Simulation summary

CaInAlS4(010) surface (space group Cmcm), 2 S termination above InAl, from the bulk band edges by HSE06 -> electron affinity 4.94 eV
antifluorite dilithium selenide(110) surface, a half layer of Li2Se termination above Li2Se, from the bulk band edges by HSE06 -> electron affinity 1.87 eV
Hg2GeO4(100) surface (space group Fddd), 2 O termination above Hg2Ge, from the bulk band edges by HSE06 -> electron affinity 5.24 eV
AgMnSnS4(011) surface (space group Imma), Ag termination above 3 S, from the bulk band edges by HSE06 -> electron affinity 6.04 eV